C16H16BFeP (P-1, no. 2); r²SCAN+rVV10; avg. Bader charge (Fe) 0.83 e; avg. Bader charge (B) 1.72 e; avg. Bader charge (C) -0.22 e; avg. Bader charge (P) 1.71 e; avg. Bader charge (H) -0.05 e
C8H7CoNO5 (P-1); r²SCAN+rVV10; number of electrons in occupied 2p states per C atom 2.4; centre of gravity of the occupied C 2p states with respect to the top of the valence band -5.75 eV; number of electrons in occupied 2p states per O atom 4.8; centre of gravity of the occupied O 2p states with respect to the top of the valence band -4.78 eV
Y3IrC4 (Immm, no. 71); r2SCAN; 400–700 nm absorption cross section per volume of a sphere in water in the small-particle limit 12 μm²/μm³; 700–1350 nm absorption cross section per volume of a sphere in water in the small-particle limit 7.9 μm²/μm³
Cs2PuBr4 (I4/mmm, no. 139); HSE06; calculated band gap 0.90 eV
Cu2Ti3Sb(PO4)6 (R3, no. 146); r²SCAN+U; enthalpy of formation -2.42 eV per atom
C11H10CdN2O5 (P-1); r²SCAN+rVV10; elastic constant C11 26.7 GPa; elastic constant C12 14.5 GPa; elastic constant C13 17.6 GPa; elastic constant C22 23.2 GPa; elastic constant C23 17.0 GPa; elastic constant C33 55.1 GPa
Sr4AgIn12 (Im-3m); r2SCAN; 400–700 nm absorption cross section per volume of a sphere in water in the small-particle limit 16 μm²/μm³; 700–1350 nm absorption cross section per volume of a sphere in water in the small-particle limit 2.7 μm²/μm³
Zr4CuC2S (P-6m2, no. 187); r2SCAN; mean atomic volume 15.8 Å^3/atom
FrCuS3 (C2/c, no. 15); r²SCAN+rVV10; CBM effective mass 0.91 mₑ
CsAg2InCl6 (R3, no. 146); HSE06; calculated min. direct gap 3.15 eV; calculated band gap in the presence of spin-orbit coupling 3.02 eV
tetragonal KNbO3; HSE06; calculated band gap 2.90 eV
Ca3EuBi2O (I4mm, no. 107); HSE06; calculated min. direct gap 1.28 eV
NaAlI4 (Pnma, no. 62); r²SCAN+rVV10; minimum Al–I interatomic distance 2.53 Å; minimum Na–I interatomic distance 3.16 Å
YAuOTe (Cmme); r2SCAN; energy offset between the first and second valence bands 0.50 eV
Ta2NiSi2 (C2/m, no. 12); r2SCAN; Fermi-level DOS projected onto Ta 5d orbitals (per eV per Ta atom) 0.23; Fermi-level DOS projected onto Ni 3d orbitals (per eV per Ni atom) 0.11; Fermi-level DOS projected onto Si 3p orbitals (per eV per Si atom) 0.033
CaIrGa (Imma, no. 74); r2SCAN; mean Bader basin volume V_Bader of Ca 12.7 Å^3; mean Bader basin volume V_Bader of Ir 24.8 Å^3; mean Bader basin volume V_Bader of Ga 16.8 Å^3
Ba2SrBi2 (P4/mbm, no. 127); r²SCAN+rVV10; real permittivity ε′ at 633 nm 13; imaginary part of the dielectric function at 633 nm 7.0
La6AsO12 (R-3, no. 148); r2SCAN; ω_p 0.71 eV; Fermi-surface rms average of v_F 0.78 ×10⁵ m/s; bulk resistivity × electron mean free path 82.0 ×10⁻¹⁶ Ω m²; minimum plasma energy ħω_p 0.66 eV; maximum plasma energy ħω_p 0.74 eV; ρλ product along the best axis 76.1 ×10⁻¹⁶ Ω m²
Fe2H2Br7 (P1, no. 1); r²SCAN+U+rVV10; hole effective mass at 16 degrees from the direction perpendicular to the ab plane 9.7 mₑ; effective mass of holes at 10° to the a-axis 29 mₑ
CdSb2 (I4_122, no. 98); r²SCAN+rVV10 shifted to the HSE06 gap; ordinary refractive index at 589 nm 5.86; refractive index along the c axis at 589 nm 5.63
MoMnIrGe (F-43m, no. 216); r2SCAN; 400–700 nm absorption cross section per volume of a sphere in water in the small-particle limit 7.5 μm²/μm³; 700–1350 nm absorption cross section per volume of a sphere in water in the small-particle limit 2.5 μm²/μm³
LaRhCuZn (R3m); r2SCAN; enthalpy of formation -0.47 eV per atom
beta-Cu2V2O7; r²SCAN+U; enthalpy of formation -1.79 eV per atom
Zr2TiPd4As4 (Pm, no. 6); r2SCAN; avg. Bader charge (Zr) 1.69 e; avg. Bader charge (Ti) 1.46 e; avg. Bader charge (Pd) -0.45 e; avg. Bader charge (As) -0.76 e